{"formula": "Zr (zirconium)", "sg": "P6_3/mmc", "case": "Cd at a substitutional site", "xc": "PBEsol on r2SCAN geometries", "remark": "not checked against measurements", "dissolution energy of Cd, referenced to bulk Cd [eV]": -0.22}
{"formula": "CH2OH* on F-precovered Ru(0001), 11.8 F nm⁻²", "case": "periodic surface cell of 1.02 square nanometres", "xc": "optB88-vdW//rev-vdW-DF2", "remark": "the same calculation in rev-vdW-DF2 missed its lab check on clean surfaces; the layer rearranges into a higher form than its reference, and a lower one may exist", "energy of formation from CH4(g), H2O(g) and H2(g) [eV]": 1.11, "change in E_ads with respect to the pristine surface (positive = less strongly bound) [eV]": 0.28}